| compound | symmetry | case | method | surface formation energy [J m-2] |
|---|---|---|---|---|
| KCaCO3F | P-6m2 | (11-20) surface, 7.7 Å film | vdW-DF-cx | 0.65 |